Simulation summary

* Na4Co3IrTe8 (R-3m): HSE06 hybrid DFT (remark: doubtful) calculated E_gap 0.21 eV
* Al3As2In3Sb4 (P3m1, trigonal): N12-SX calculated E_gap 0.30 eV